Computed values

WC predicts that Co4PdAl5 (P4/mmm) has an electronic density of states near the Fermi level (within about 0.2 eV) of 0.372 states/eV per atom.